Simulation summary

K2ZrTiO5 (space group Cmc21) by r2SCAN + spin-orbit coupling → hole-band spin splitting 7 meV, magnitude of the conduction-band spin splitting 6 meV
LaPt2GaSi (lanthanum platinum gallium silicide) (space group P4/nmm) by r2SCAN meta-GGA (remark: elastically unstable) → second-order elastic constant C11 198 GPa, second-order elastic constant C12 72.3 GPa, second-order elastic constant C13 124 GPa, second-order elastic constant C33 187 GPa, second-order elastic constant C44 58.5 GPa, second-order elastic constant C66 -7.3 GPa
Ta-Ru-Rh compound Ta4Ru5Rh (space group C2/m) by r2SCAN meta-GGA → interband part of Im ε(ω) at a photon energy of 3 eV 31, interband part of Im ε(ω) at a photon energy of 5 eV 17
Pd-Au-In compound Pd7Au3In (space group P1) by r2SCAN meta-GGA → average Bader volume per Pd atom 15.6 Å³, average Bader volume per Au atom 17.5 Å³, average Bader volume per In atom 14.3 Å³
KCrSn2Br8 (potassium chromium tin bromide) (space group P-1) by r2SCAN+U+rVV10 → K 3p electron count per atom (filled states) 6.0, K 3p-band center vs. VBM (occupied states) -12.77 eV, Cr 3d electron count per atom (filled states) 4.5, Cr 3d-band center vs. VBM (occupied states) -2.56 eV, Sn 5s electron count per atom (filled states) 1.9, Sn 5s-band center vs. VBM (occupied states) -4.82 eV
LaInPo2 (space group Amm2) by r2SCAN+rVV10 → modulus of the indium nuclear quadrupole coupling e²Qq/h 217 MHz, frequency of the uppermost In NQR line 35.4 MHz
Cs3TlAs2 (cesium thallium arsenide) (space group Ibam) by r2SCAN+rVV10 → Cs 5p electron count per atom (filled states) 5.9, Cs 5p-band center vs. VBM (occupied states) -9.55 eV, Tl 6s electron count per atom (filled states) 1.3, Tl 6s-band center vs. VBM (occupied states) -5.89 eV, Tl 6p electron count per atom (filled states) 1.8, As 4s electron count per atom (filled states) 1.7
Cs2Gd2S3Se (space group P3m1) by r2SCAN+rVV10 → atomic volume 30.0 Å³ per atom
Bi6Cr2O15 (space group Ccc2) by r2SCAN meta-GGA → E_form -1.56 eV/atom
UPuN2 (space group R-3m) by r2SCAN meta-GGA → volume magnetization μ_0M 0.71 T, DOS spin polarization at E_F -16 %
Y12Ni6Si (yttrium nickel silicide) (space group Im-3) by r2SCAN meta-GGA → Y 4d projected DOS at the Fermi level (states/eV per Y atom) 0.90, Ni 3d projected DOS at the Fermi level (states/eV per Ni atom) 0.44, Si 3p projected DOS at the Fermi level (states/eV per Si atom) 0.35
Cu2Fe2Ge4O13 (space group P2_1/m) by r2SCAN+U → bulk/shear modulus ratio 2.04, longitudinal speed of sound 5.71 km s⁻¹, transverse wave speed c_T 3.11 km s⁻¹, mean sound velocity v_m 3.47 km s⁻¹, Debye temperature 451 K, lower limit of lattice thermal conductivity 1.3 W/m·K
FNpSe2Tl (space group P2_1/m) by r2SCAN+rVV10 → atomic volume 27.9 Å³ per atom
Er2Rh3Si (erbium rhodium silicide) (space group R-3m) by r2SCAN meta-GGA → R(450 nm) 54 %, R(550 nm) 57 %, R(633 nm) 59 %, R(650 nm) 59 %
Sc2RhAl3 (space group R-3m) by r2SCAN meta-GGA → interband part of Im ε(ω) at a photon energy of 0.5 eV 66, interband part of Im ε(ω) at a photon energy of 0.75 eV 47, interband part of Im ε(ω) at a photon energy of 1 eV 34, interband part of Im ε(ω) at a photon energy of 1.25 eV 30, interband part of Im ε(ω) at a photon energy of 1.5 eV 24, interband part of Im ε(ω) at a photon energy of 2 eV 15
Mn-Cu-Au compound Mn2CuAu9 (space group P4/mmm) by r2SCAN meta-GGA → Mn 3d electron count per atom (filled states) 5.4, centre of gravity of the occupied Mn 3d states with respect to the Fermi energy -3.83 eV, Cu 3d electron count per atom (filled states) 9.8, centre of gravity of the occupied Cu 3d states with respect to the Fermi energy -2.30 eV, Au 5d electron count per atom (filled states) 9.7, centre of gravity of the occupied Au 5d states with respect to the Fermi energy -4.78 eV
CaNbGe (calcium niobium germanide) (space group P4/nmm) by r2SCAN meta-GGA → modulus of the niobium nuclear quadrupole coupling e²Qq/h 8.28 MHz, frequency of the uppermost Nb NQR line 1.38 MHz, electric field gradient V_zz at Ge -0.77 ×10²¹ V/m², η of the EFG at Ge 0.00, modulus of the germanium nuclear quadrupole coupling e²Qq/h 3.66 MHz, frequency of the uppermost Ge NQR line 0.609 MHz
Ca-Ir-In compound CaIrIn4 (space group Pmma) by r2SCAN meta-GGA → shear modulus μ 40.0 GPa, Young's modulus E 101 GPa, Poisson ratio (ν) 0.27, calculated density 8.26 g/cm3, bulk modulus 72.5 GPa, A_U 0.18
Mg2NbIr3 (space group Cmmm) by r2SCAN meta-GGA → dip position in the reflection spectrum 530 nm, reflectance R(λ_dip) 49 %
AgAuZn3 (space group Pnma) by r2SCAN meta-GGA → plasma frequency 6.60 eV, rms band velocity at the Fermi level 10.4 ×10⁵ m/s, resistivity–mean free path product (ρλ) 12.4 ×10⁻¹⁶ Ω m², minimum plasma energy ħω_p 6.13 eV, Drude plasma energy (maximum over directions) 6.85 eV, ρ_0λ along the best axis 12.1 ×10⁻¹⁶ Ω m²
RbSrInBr6 (rubidium strontium indium bromide) (space group P-31c) by r2SCAN+rVV10 → calculated bandgap energy 3.40 eV
Sr3As2 (strontium arsenide) (space group I-42d) by r2SCAN+rVV10 shifted to the HSE06 gap → calculated onset–gap separation (E_onset − E_gap) 0.06 eV, direct-transition absorption onset at α = 10 × 10⁴ cm⁻¹ 2.44 eV, α_direct at λ = 589 nm 5.0 per μm, η_max of an ideal 0.5 μm thick solar cell (direct transitions only) 13.2 %
BaPu2F8 (space group P-1) by r2SCAN shifted to the HSE06 gap → direct-transition absorption onset at α = 1 × 10⁴ cm⁻¹ 3.57 eV, calculated onset–gap separation (E_onset − E_gap) 0.01 eV, direct-transition absorption onset at α = 10 × 10⁴ cm⁻¹ 3.59 eV, α_direct at λ = 589 nm 0.00 per μm, η_max of an ideal 0.5 μm thick solar cell (direct transitions only) 0.9 %
BOF (space group Cm) by r2SCAN+rVV10 → E_form -2.71 eV/atom [expt.: B3O3F3 (phase not stated): formation enthalpy = -2454 kJ/mol (298.15 K, solution calorimetry)]